Computed values

We ran HISS on Mg on Si's site next to P on C's site in 4H-SiC (P63mc) (on the quasi-cubic site of C and the quasi-cubic site of Si, net spin 2 μB at charge +1 and 1 μB at charge 0) (remark: the spin is unsure; such values missed their lab check) and found that its vertical PL energy, conduction band electron captured by the defect at q = +1 is 2.49 eV, its vertical defect-to-conduction-band transition energy, initial charge 0 is 3.44 eV, its vertical emission energy for radiative hole capture at charge state 0 is 0.24 eV and its vertical excitation energy from the VBM to the defect level, initial charge state +1 is 1.19 eV.
We ran HISS on the B(Ga)–Fe(Ga) pair in wurtzite GaN (P6_3mc) (μ_tot(q = +1) = 4 μB, μ_tot(q = 0) = 5 μB) (remark: may be a broken-symmetry spin state; such values missed their lab check) and found that its vertical PL energy, conduction band electron captured by the defect at q = +1 is 2.21 eV and its vertical excitation energy from the VBM to the defect level, initial charge state +1 is 1.85 eV.
When the point defect Sc(La) in hexagonal La2O3 (P-3m1) (μ_tot(q = +1) = 1 μB, μ_tot(q = 0) = 0 μB) is calculated with r²SCAN (remark: one charge would lose its carrier to a band; such energies were too low in their lab check), the vertical PL energy, conduction band electron captured by the defect at q = +1 is 3.58 eV.
When the Ti(Ga)–V(O) pair in monoclinic Ga2O3 (Ga site with 6 O neighbours at a mean 2.00 Å and O site with 3 Ga neighbours at a mean 1.87 Å, magnetic moment 0 μ_B at q = +1 and 1 μ_B at q = 0) is calculated with HISS (remark: the pair isn't bound at some charges; such values missed their lab check), the vertical PL energy, conduction band electron captured by the defect at q = +1 is 0.55 eV and the vertical defect-to-conduction-band transition energy, initial charge 0 is 3.02 eV.